We ran PBEsol+U on the manganese zinc fluoride MnZnF4 (No. 30) (remark: not the ground state) and found that its largest single-site spin moment (m_max) is 4.692 μ_B.
We ran HSE06 on AmO2 (Fm-3m) (+1.5% biaxial strain in the (001) plane) and found that its largest single-site spin moment (m_max) is 4.749 μ_B, its energy difference ΔE with respect to the unstrained lattice is -79.60 meV/atom and its average in-plane stress (tensile positive) is 5.488 GPa.
We ran r2SCAN+rVV10 on Na2OsCl6 (R-3) (-0.5% biaxial strain in the (0001) plane) and found that its largest single-site spin moment (m_max) is 1.341 μ_B, its energy difference ΔE with respect to the unstrained lattice is 0.163 meV/atom and its average in-plane stress (tensile positive) is -0.232 GPa.
When the magnesium vanadium oxide MgVO3 (No. 63) is calculated with HSE06, the largest single-site spin moment (m_max) is 0.715 μ_B and the median photon energy of the optical transitions is 9.870 eV.
When C10H22MnN4O16P4 (P-1) is calculated with HSEsol, the largest single-site spin moment (m_max) is 4.424 μ_B.
When beta-RbCrCl3 is calculated with PBEsol, the largest single-site spin moment (m_max) is 3.389 μ_B.
When the zirconium titanium chromium nitride Zr2Ti2CrN5 (No. 8) (spins parallel) is calculated with r²SCAN, the largest single-site spin moment (m_max) is 2.305 μ_B.
When Na3Ag3Zn2NiO6 (No. 157) is calculated with HSE06, the largest single-site spin moment (m_max) is 1.940 μ_B.
When Ca3NiTiO6 (R-3c) is calculated with r²SCAN, the largest single-site spin moment (m_max) is 1.609 μ_B.
We ran PBEsol on the calcium osmium bismuth oxide Ca2OsBiO6 (No. 148) (-2% biaxial strain in the (0001) plane) and found that its largest single-site spin moment (m_max) is 1.924 μ_B, its energy difference ΔE with respect to the unstrained lattice is 7.237 meV/atom and its average in-plane stress (tensile positive) is -5.588 GPa.
We ran r²SCAN on the yttrium cobalt tungsten oxide Y2CoWO6 (No. 148) (spins alternating (0001) planes) and found that its largest single-site spin moment (m_max) is 2.092 μ_B and its ΔE vs. the FM-initialized calculation is 1.53 meV per Co atom.
We ran HSE06+D3(BJ) on the copper silver iridium bromide CuAgIrBr6 (No. 146) (+1.2% biaxial strain in the (0001) plane) and found that its largest single-site spin moment (m_max) is 0.352 μ_B.
We ran HSE06 on the mercury chromium fluoride HgCrF6 (No. 148) and found that its largest single-site spin moment (m_max) is 1.942 μ_B.
We ran WC on HgCoC4N4Se4 (No. 82) and found that its largest single-site spin moment (m_max) is 2.397 μ_B.
When the vanadium sulfide VS2 (No. 205) (spins parallel) is calculated with HSE06, the largest single-site spin moment (m_max) is 2.537 μ_B.
We ran r²SCAN on ordered Cd2Mn3Te0.5S1.5Se3 (No. 6) (spins ferromagnetic) and found that its largest single-site spin moment (m_max) is 4.477 μ_B.